compound  space group  system  functional  remark  result
Nb3VN4  P-6m2  C replacing N (next to 6 Nb), C doping level: 25%  WC  -  electronic DOS in a window of about ±0.4 eV centered on the Fermi energy 0.372 states/eV per atom
InGaSe2  -  Pb substituting for Ga in a sheet, 1 in 9  DFT (PBE)  doubtful  electron work function 4.5 eV